Computed values

Q: What does PBEsol on r2SCAN+rVV10 geometries give for a shorted capacitor of polar (Pca21) Hf0.5Zr0.5O2 (001) between Ti-ended TiN(111) electrodes (8 cation planes thick, ordered alloy, rock-salt TiN strained to fit the film, single domain, polarization counted from cubic fluorite, with Sn in place of all the outermost cations at its top interface, at the top electrode) (remark: the same calculation in r2SCAN+rVV10 missed its lab check; an interface reacted; includes any change in the interface's bonding)?
A: The change in electron barrier height on polarisation reversal (pointing away from the electrode minus towards it) is 0.74 eV.